chalcopyrite CdSnSb2 / r2SCAN / Hill shear modulus: 20.34 GPa / modulus of elasticity (Hill average): 52.66 GPa / c11: 60.70 GPa / c12: 33.59 GPa / c13: 33.85 GPa / c33: 59.93 GPa
CrFe3O6 in R3, no. 146 / r2SCAN / maximum local spin moment: 4.042 μB